First-principles data

RPBE gives the vacancy left by removing one Si atom from the Si-terminated (101) surface of ThSi2-type LaSi2 (ideal cut) (remark: the same calculation in r2SCAN missed its lab check on pure metals' adatoms; its lowest form is 2 × Si vacancy plus Si adatom; a lower form of the defect may exist; may not be converged with the cell's size; another, rearranged cut of this plane is lower; this ideal face wouldn't be stable in equilibrium) a migration barrier (along [010]) of 1.18 eV, a migration barrier counted from the lowest metastable state on its path (along [010]) of 0.96 eV and a saddle-point energy relative to the unreconstructed defect (along [010]) of 1.07 eV.
PBEsol on r2SCAN geometries predicts that Ge_{i} diffusion in TiTaN2 (#141) (an ordered alloy) (remark: not checked against measurements) has a migration barrier (in all three dimensions) of 1.96 eV, a solution energy at the highest saddle (against bulk Ge) of 11.52 eV, an energy of the true interstitial above the lowest form, where it takes a host atom's site of 1.36 eV and a migration barrier as a true interstitial, never resting on a host atom's site of 0.92 eV.